HNMe2 adsorbed on fluorinated hexagonal La2O3(0001), with 15.0 F per nm², coverage 0.83 per nm², intact / r2SCAN+rVV10 (remark: one of several forms of this termination; the surface is metastable, as it has a lower form) / shortest bond from adsorbate N to surface La: 2.65 Å / largest change in C-N bond length on adsorption: 0.015 Å